Calculated properties

At the HSE06 on r2SCAN geometries level, a Zn atom (bonded to 4 O; 4.00 Å from the defect) at an O vacancy holding one H (charge +1; as H on metal; the missing O was bonded to 2 Ga and 2 Zn; nearest metals Ga at 1.8 Å, Ga at 2.1 Å, Zn at 2.4 Å, Zn at 2.4 Å and Zn at 3.5 Å) in amorphous Ga-Zn mixed oxide with a molar Ga-to-Zn ratio of 1:1 (remark: such values missed their lab check; a learned potential made the glass) shows a ⁶⁷Zn quadrupolar coupling constant C_Q of 20.6 MHz.
At the r2SCAN+rVV10 on rev-vdW-DF2 geometries level, an ordered monolayer of the carboxylic acid C19H38O2 (R-COOH → RCOO* + H*, R = octadecyl, H* on a surface anion) on bare tetragonal SrTiO3(001), TiO2-ended (remark: this kind of calculation missed its lab check) shows an energetically most favourable coverage on a per-molecule basis, of 3.3 and 4.95 of 3.30 molecules/nm².
According to hybrid DFT (HSE06), Si_{i} in cubic ordered In0.25Al0.75As in P-43m, no. 215 (an ordered alloy, with the pure elements as reservoirs) (remark: a lower state may be missing; the guest may have taken a host atom's site; not checked against measurements) has a ΔEf(q = +4) with the Fermi energy at the VBM of 1.19 eV.
According to ωB97X-D3(BJ), the protonolysis reaction Ga(C2H5)2Cl(g) + HCl(g) → Ga(C2H5)Cl2(g) + C2H6(g) has a reaction entropy change ΔS at 298 K and a pressure of 1 bar of 10.6 J/(mol K) and a ZPE contribution to the enthalpy of reaction of 11.9 kJ mol⁻¹.
According to DFT (r2SCAN), oxygen vacancy (V_O) in amorphous indium antimony oxide with In:Sb = 5:1 (mean over sites, Fermi level at the conduction band minimum, against ½O2) (remark: a learned potential made the glass; not checked against measurements; some of its traps are shallow in r2SCAN, and may ionise in a larger cell; at some sites another trap is over 1 eV lower) has a charged-state formation energy (q = 0) of 3.23 eV.
According to LC-ωPBE-D3(BJ)/SMD//B3LYP-D4, HF-induced splitting of In(OH)F(H2O)-NHIn(OH)2(H2O) (InN model cluster) at its In–N bond under aqueous conditions (3 further explicit waters, etchant at 1 mol/L, a path on which the metal first binds the new group) (remark: this method missed its lab check; the metal has fewer neighbors than in many solids, so may react far more easily than its film; the metal may hold too few waters; ωB97M-V's barriers on metals are below measured ones; forms with a further bridge, which can be much lower, were left out) has a free energy of activation ΔG_act (25 °C, max. rise from reactants or any prior minimum) of 68.9 kJ mol⁻¹ and a log10 of the Eyring rate constant per bond (s⁻¹) at 25 °C and 1 M etchant of 0.7.
At the harmonic transition-state theory on rev-vdW-DF2 level, the reaction Ti(CH3)Cl3* + H* → Ti(CH3)Cl2* + HCl* on the N/Ti-terminated TiN(100) surface (remark: this method missed its lab check on barriers; freeing the products takes more than this barrier; the path's real top is probably higher; only an estimate, as no saddle converged; a reactant or product has no intact minimum) shows a base-10 logarithm of the per-site forward rate constant in s⁻¹ at 200 °C and unit coverages of -7.2, a base-10 logarithm of the per-site forward rate constant in s⁻¹ at 300 °C and unit coverages of -3.2 and a base-10 logarithm of the per-site forward rate constant in s⁻¹ at 400 °C and unit coverages of -0.4.
According to ωB97M-V/SMD//B3LYP-D4, the aqueous reaction SiF2NH(SiH2NH) (ring cluster model of silicon nitride) + HF2⁻ with Si–N cleavage at SiF2-NH (3 further explicit waters, etchant at 1 mol/L, associative path) (remark: this method missed its lab check; in ωB97M-V/SMD it lies below a neighboring minimum, so is no barrier from that side) has a free energy of the Si–F bond-forming transition state TS1 relative to the isolated reactants at 25 °C of 25.7 kJ mol⁻¹.
At the DFT (r2SCAN) level, an O atom (bonded to 2 Ga and 2 Zn; 3.05 Å from the defect) at interstitial H (charge -1; as a hydroxyl; nearest metals Ga at 2.4 Å, Ga at 2.6 Å, Zn at 2.7 Å, Ga at 2.8 Å and In at 3.0 Å) in amorphous multicomponent oxide with In, Ga and Zn cations in a mole ratio of 1:4:1 (remark: such values missed their lab check; a learned potential made the glass; it may ionize in a larger cell; metals trap two of the electrons, and in HSE06 such forms are almost never as stable as charge +1) shows a ¹⁷O quadrupolar coupling constant C_Q of 1.42 MHz and an EFG asymmetry parameter η of 0.50.
According to harmonic transition-state theory on optB88-vdW//rev-vdW-DF2, the surface reaction Hf(NH)Br3_ads → Hf(NH)Br2_ads + Br_ads on HfN(100), Hf/N termination (remark: the same calculation in rev-vdW-DF2 missed its lab check on barriers) has a base-10 logarithm of the forward reaction rate constant in s⁻¹ at 200 °C of 5.6, a base-10 logarithm of the forward reaction rate constant in s⁻¹ at 300 °C of 6.8, a base-10 logarithm of the forward reaction rate constant in s⁻¹ at 400 °C of 7.7 and a log10 of the reverse rate constant in s⁻¹ at 300 °C, per site at unit coverages of 11.2.
At the RPBE level, Y transport along the Σ11 (113)/[1-10] symmetric tilt grain boundary in face-centred cubic Ir (remark: the same calculation in r2SCAN missed its lab check) shows an E_seg relative to the most stable bulk Ir site (negative = bound) of -1.18 eV.
According to optB88-vdW//rev-vdW-DF2, HI(ads) on NiAl(100) with Al termination (remark: the same calculation in rev-vdW-DF2 missed its lab check; some starts fell apart, so it may be short-lived) has an E_ads (negative if bound) of -0.34 eV.
At the r2SCAN+rVV10//rev-vdW-DF2 level, the reaction NiCl2* + SiCl3* → NiCl* + SiCl4* on Ni/Si-terminated NiSi(010) (axes b < a < c) (remark: this method puts whole depositions too far uphill) shows a reaction energy E_rxn, non-interacting separate adsorbates of 0.83 eV.
According to DFT (r2SCAN), an In atom (bonded to 4 O; 3.83 Å from the defect) at interstitial H (charge -1; as a hydroxyl; nearest metals Ga at 2.3 Å, Zn at 2.5 Å, Zn at 2.8 Å, Ga at 2.9 Å and In at 2.9 Å) in amorphous multicomponent oxide with In, Ga and Zn cations in a mole ratio of 2:3:1 (remark: such values missed their lab check, which had only other elements; a learned potential made the glass; it may ionize in a larger cell; metals trap two of the electrons, and in HSE06 such forms are almost never as stable as charge +1; the sign means little, as η is near 1) has a ¹¹⁵In NQCC (C_Q) of -116 MHz and an EFG asymmetry parameter η of 0.93.
At the ωB97M-V//r2SCAN+rVV10 level, the reaction In(N2H4)* + N2H4(g) → In(N2H4)2* at a top In atom (originally bonded to 3 O and 3 F) on fluorinated (111) surface of cubic bixbyite In2O3, 3.4 F atoms/nm² (1.78 nm² cell) (remark: not checked against measurements; a state may be metastable) shows a reaction energy of ligand uptake of 0.35 eV.
At the rev-vdW-DF2 level, an ordered monolayer of the phosphonic acid C12H27O3P (R-PO(OH)2 → RPO3H* + H*, R = dodecyl, H* on a surface anion) on uncovered β-Ga2O3 (010) surface (1.46 molecules per nm², 1 per cell) (remark: this kind of calculation missed its lab check; such changes were mostly too negative; protons moved, so the layer isn't quite the equation's product) shows a ΔΦ (vacuum level shift, no band bending) of 0.20 eV.